Calculations on Pd substituting for Ag (site 3 of 4) in Ba3Ag8 (Immm) (12.5% Pd) with DFT-r2SCAN yield a density of electronic states g(E) within roughly 0.4 eV on either side of the Fermi level of 0.353 states/eV per atom.
With SevenNet-0+D3(BJ) (machine-learned potential), we obtain for a neutral Te vacancy defect (next to 3 Ga) in Ga2AlTe3 (C2/m) (36-atom supercell, elemental reference states) an E_form of 1.64 eV.
With MACE-MPA-0 (machine-learned potential), we obtain for ScNi4Au (F-43m) a Hill-averaged shear modulus G_H of 73.63 GPa, a VRH Young's modulus of 191.3 GPa, an elastic stiffness c11 of 247.0 GPa, an elastic stiffness c12 of 114.9 GPa, an elastic stiffness c44 of 79.17 GPa and a Poisson's ratio ν_H in the Hill approximation of 0.299.
With DFT (LDA), we obtain for a Cd-on-Mg substitution in MgHf2C (P6_3/mmc) (substituted fraction x = 1/8) a density of electronic states g(E) within roughly 0.4 eV on either side of the Fermi level of 0.656 states/eV per atom.
With DFT (LDA), we obtain for an Au-on-Ni substitution (site 1 of 2) in RuPtNi2Al4 (P4/mmm) (substituted fraction x = 1/8) (remark: doubtful: it includes the strain energy of another functional's geometry) a substitutional energy of 1.15 eV.
With DFT-r2SCAN, we obtain for PtAu20Cu14 (R3) a unit-cell parameter a of 7.553 angstrom and a unit-cell edge length c of 32.59 angstrom.
With DFT-r2SCAN, we obtain for ordered Si0.5Ge0.5 (Cmc2_1) a unit-cell parameter a of 3.907 angstrom, a lattice constant b of 10.94 angstrom and a unit-cell edge length c of 12.88 angstrom.
Calculations on GeSnC3 (Imm2) with MVS yield a density of electronic states g(E) within roughly 0.4 eV on either side of the Fermi level of 0.117 states/eV per atom.
Calculations on a Ni-on-Ti substitution in TiAl2 (I4_1/amd) (substituted fraction x = 1/8) with PET-OMat-S (machine-learned potential) yield a substitutional energy of 0.84 eV.
With WC, we obtain for a Cd-on-Zn substitution in HfZnAl2 (P4/mmm) (substituted fraction x = 1/8) a density of electronic states g(E) within roughly 0.4 eV on either side of the Fermi level of 0.264 states/eV per atom.
Calculations on HfTaNb2Ni4Si8 (I4mm) with DFT-PBEsol yield a magnetization M of 0.03 μB per atom.
With PET-OMAD-S (machine-learned potential), we obtain for a neutral Zn vacancy defect (site 1 of 4) in Zr3PdZn8 (Cm) (36-atom supercell, elemental reference states) an E_form of 0.93 eV.
With DFT-HSE06, we obtain for Ga substituting for Cu in MgCu2SiS4 (Pmn21) (12.5% Ga) a computed maximum gap around the Fermi energy of 2.364 eV and a computed electronic gap between occupied and empty levels of 2.364 eV. When undoped MgCu2SiS4 (orthorhombic, Pmn21) is measured, the band gap is 3.2 eV.
With DFT-HSE06, we obtain for a neutral O vacancy defect (next to 1 Hf and 2 Mn) in HfMnO4 (P2/c) (24-atom supercell, elemental reference states) (remark: not the ground state; doubtful: it includes the strain energy of another functional's geometry) an E_form of 2.23 eV.
With DFT-r2SCAN, we obtain for V3SbRh12 (Im-3m) a volume of 13.9 Å³/atom.
Calculations on a neutral As vacancy defect (site 1 of 2) in ordered GaAs0.25Sb0.75 (Cm) (32-atom supercell) with DFT-r2SCAN yield an average displacement of first-nearest-neighbor atoms away from the defect site of -0.192 angstrom and a largest host-atom relaxation distance of 0.831 angstrom.
Calculations on Ti3Ge (Pm-3n) with DFT-r2SCAN yield a unit-cell parameter a of 5.033 angstrom.
With DFT-r2SCAN, we obtain for neutral interstitial H in CrCo2Zn2 (I4/mmm) (25-atom supercell, elemental reference states) an E_form of 0.21 eV.
Calculations on a neutral Zn vacancy defect (site 3 of 3) in Sr5Zn6 (Cmmm) (33-atom supercell) with DFT-r2SCAN yield an average displacement of first-nearest-neighbor atoms away from the defect site of 0.194 angstrom and a largest host-atom relaxation distance of 0.258 angstrom.
Calculations on a neutral O vacancy defect (site 2 of 5) in Ba2VPO7 (Cm) (33-atom supercell) with evGW0@r2SCAN yield a computed maximum gap around the Fermi energy of 6.056 eV and a computed electronic gap between occupied and empty levels of 6.056 eV.
Calculations on FeCoPt2Ni3 (P2/m) with EAM (force field) yield a volume of 12.0 Å³/atom.
With HISS+SOC, we obtain for a nanosheet of Na2H6PtO6 (P-3) (1 monolayer) a computed band gap of 5.69 eV.
Calculations on neutral interstitial H in Fe4Pt3Pd (P4/mmm) (32-atom supercell) with PBEsol+DMFT yield a maximum dynamically screened moment of a d shell in the paramagnetic state of 2.705 Bohr magnetons and a maximum short-time (τ = 0) d-shell moment of 2.892 Bohr magnetons.
Calculations on the (010) facet of ordered In0.25Al0.75P0.75As0.25 (Cm) (4.0 Å thick film) with DFT-HSE06 yield an electron affinity of 3.47 eV.
With DFT-HSE06, we obtain for the (010) facet of CdSnZnO3 (P2_1/m) (4.4 Å thick film) a specific surface energy of 0.48 J m-2.
With DFT-PBEsol, we obtain for a neutral Ge vacancy defect (site 2 of 2) in ordered GeHf0.5Ti0.5O3 (R3m) (40-atom supercell, elemental reference states) an E_form of 1.58 eV.
Calculations on La6GaSn2 (P-62m) with PET-OMAD-S (machine-learned potential) yield a bulk modulus of 48 GPa.
With SOGGA, we obtain for Mo2VSnS8 (P3m1) a density of electronic states g(E) within roughly 0.4 eV on either side of the Fermi level of 0.209 states/eV per atom, a degree of spin polarisation around E_F of -18.74 % and a highest spin magnetic moment among all atomic sites of 0.693 Bohr magnetons.
With N12, we obtain for the (101) facet of La2Zr2O5Te2 (I4/mmm) (12.2 Å thick film) a valence band maximum below the vacuum level of 3.13 eV.
With DFT-HSE06, we obtain for a neutral As vacancy defect (site 4 of 7) in ordered GaAs0.875Sb0.125 (Pm) (32-atom supercell) a computed maximum gap around the Fermi energy of 0.300 eV and a computed electronic gap between occupied and empty levels of 0.000 eV.
Calculations on an Au-on-Ag substitution (3-fold site) in Ag2BiO3 (Pnn2) (substituted fraction x = 1/8) with DFT-HSE06 yield a substitutional energy of 0.61 eV.
With DFT (LDA), we obtain for W4SiSe7 (C2/m) (middle impurity pair) (remark: doubtful: it includes the strain energy of another functional's geometry) an energy of the pair relative to the two isolated defects of -0.696 eV.